Calculated properties

SmCdGa (P6̄2m, hexagonal), holes in the valence band by r2SCAN+SOC (remark: The undoped crystal's own electrons and holes change the coefficient by 10 μV/K or more up to 10²⁰ per cm³ at 300 K, up to 10²¹ at 600 K and up to 10²¹ at 900 K, and the second set's often at heavier doping and lower temperature too. Those values, of which some even have their sign reversed, hang on the overlap, and on giving electrons and holes the same relaxation time. r2SCAN can close a real gap. In the DFT code and without spin-orbit coupling, HSE06 gives these bands no gap) → Seebeck coefficient at 900 K and a carrier concentration of 1e+18 cm⁻³ -23 uV/K, Seebeck coefficient at 900 K and a carrier concentration of 1e+19 cm⁻³ -23 uV/K, Seebeck coefficient at 900 K and a carrier concentration of 1e+20 cm⁻³ -19 uV/K, Seebeck coefficient at 900 K and a carrier concentration of 1e+21 cm⁻³ 39 uV/K
gallium vanadate (GaVO₄) (Cmcm, orthorhombic), conduction-band electrons by r2SCAN+SOC → Seebeck coefficient at 900 K and a carrier concentration of 1e+18 cm⁻³ -892 uV/K, Seebeck coefficient at 900 K and a carrier concentration of 1e+19 cm⁻³ -693 uV/K, Seebeck coefficient at 900 K and a carrier concentration of 1e+20 cm⁻³ -495 uV/K, Seebeck coefficient at 900 K and a carrier concentration of 1e+21 cm⁻³ -295 uV/K
sulvanite-type copper tantalum telluride, holes in the valence band by HSE06+SOC → Seebeck coefficient at 900 K and a carrier concentration of 1e+18 cm⁻³ 615 uV/K, Seebeck coefficient at 900 K and a carrier concentration of 1e+19 cm⁻³ 418 uV/K, Seebeck coefficient at 900 K and a carrier concentration of 1e+20 cm⁻³ 232 uV/K, Seebeck coefficient at 900 K and a carrier concentration of 1e+21 cm⁻³ 98 uV/K
LiB6C (Amm2), electrons by HSE06+SOC → Seebeck coefficient at 900 K and a carrier concentration of 1e+18 cm⁻³ -493 uV/K, Seebeck coefficient at 900 K and a carrier concentration of 1e+19 cm⁻³ -298 uV/K, Seebeck coefficient at 900 K and a carrier concentration of 1e+20 cm⁻³ -125 uV/K
Sr₄ZrN₄ (P1̄, triclinic), conduction-band electrons by HSE06+SOC → Seebeck coefficient at 900 K and a carrier concentration of 1e+18 cm⁻³ -517 uV/K, Seebeck coefficient at 900 K and a carrier concentration of 1e+19 cm⁻³ -321 uV/K, Seebeck coefficient at 900 K and a carrier concentration of 1e+20 cm⁻³ -144 uV/K
Ba2Cu2HfSe5 (C2/m), electrons by r2SCAN+SOC (remark: The undoped crystal's own electrons and holes change the coefficient by 10 μV/K or more up to 10¹⁸ per cm³ at 300 K, up to 10¹⁹ at 600 K and up to 10²⁰ at 900 K, and the second set's often at heavier doping and lower temperature too. Those values hang on the gap, and on giving electrons and holes the same relaxation time. r2SCAN usually makes a gap too narrow. HSE06 gives these bands a gap of 0.67 eV) → Seebeck coefficient at 900 K and a carrier concentration of 1e+18 cm⁻³ -74 uV/K, Seebeck coefficient at 900 K and a carrier concentration of 1e+19 cm⁻³ -107 uV/K, Seebeck coefficient at 900 K and a carrier concentration of 1e+20 cm⁻³ -194 uV/K, Seebeck coefficient at 900 K and a carrier concentration of 1e+21 cm⁻³ -59 uV/K
cubic CsSnBr3 (Pm-3m), electrons by r2SCAN+SOC (remark: The undoped crystal's own electrons and holes change the coefficient by 10 μV/K or more up to 10¹⁸ per cm³ at 600 K and up to 10¹⁹ at 900 K, and the second set's often at heavier doping and lower temperature too. Those values, of which some even have their sign reversed, hang on the gap, and on giving electrons and holes the same relaxation time. r2SCAN usually makes a gap too narrow. HSE06 gives these bands a gap of 0.34 eV) → Seebeck coefficient at 900 K and a carrier concentration of 1e+18 cm⁻³ 19 uV/K, Seebeck coefficient at 900 K and a carrier concentration of 1e+19 cm⁻³ -237 uV/K, Seebeck coefficient at 900 K and a carrier concentration of 1e+20 cm⁻³ -165 uV/K
shandite-type Co₃InSnS₂, holes in the valence band by HSE06+SOC → Seebeck coefficient at 900 K and a carrier concentration of 1e+18 cm⁻³ 265 uV/K, Seebeck coefficient at 900 K and a carrier concentration of 1e+19 cm⁻³ 345 uV/K, Seebeck coefficient at 900 K and a carrier concentration of 1e+20 cm⁻³ 273 uV/K, Seebeck coefficient at 900 K and a carrier concentration of 1e+21 cm⁻³ 120 uV/K
defect chalcopyrite HgGa2Te4 (I-4), electrons by r2SCAN+SOC (remark: The undoped crystal's own electrons and holes change the coefficient by 10 μV/K or more up to 10¹⁸ per cm³ at 900 K, and the second set's often at heavier doping and lower temperature too. Those values hang on the gap, and on giving electrons and holes the same relaxation time. r2SCAN usually makes a gap too narrow. HSE06 gives these bands a gap of 1.25 eV) → Seebeck coefficient at 900 K and a carrier concentration of 1e+18 cm⁻³ -551 uV/K, Seebeck coefficient at 900 K and a carrier concentration of 1e+19 cm⁻³ -370 uV/K, Seebeck coefficient at 900 K and a carrier concentration of 1e+20 cm⁻³ -191 uV/K, Seebeck coefficient at 900 K and a carrier concentration of 1e+21 cm⁻³ -76 uV/K
MgTiNi₂Sb₂ (I4̄2d, tetragonal), conduction-band electrons by HSE06+SOC → Seebeck coefficient at 900 K and a carrier concentration of 1e+18 cm⁻³ 29 uV/K, Seebeck coefficient at 900 K and a carrier concentration of 1e+19 cm⁻³ -234 uV/K, Seebeck coefficient at 900 K and a carrier concentration of 1e+20 cm⁻³ -326 uV/K, Seebeck coefficient at 900 K and a carrier concentration of 1e+21 cm⁻³ -154 uV/K
Sr₆TeSe₂S₃ (C2/m, monoclinic), conduction-band electrons by HSE06+SOC → Seebeck coefficient at 900 K and a carrier concentration of 1e+18 cm⁻³ -630 uV/K, Seebeck coefficient at 900 K and a carrier concentration of 1e+19 cm⁻³ -432 uV/K, Seebeck coefficient at 900 K and a carrier concentration of 1e+20 cm⁻³ -239 uV/K, Seebeck coefficient at 900 K and a carrier concentration of 1e+21 cm⁻³ -79 uV/K
ordered Ba₀.₅Sr₁.₅Ge (Pmc2₁, orthorhombic), conduction-band electrons by HSE06+SOC → Seebeck coefficient at 900 K and a carrier concentration of 1e+18 cm⁻³ -256 uV/K, Seebeck coefficient at 900 K and a carrier concentration of 1e+19 cm⁻³ -279 uV/K, Seebeck coefficient at 900 K and a carrier concentration of 1e+20 cm⁻³ -139 uV/K, Seebeck coefficient at 900 K and a carrier concentration of 1e+21 cm⁻³ -90 uV/K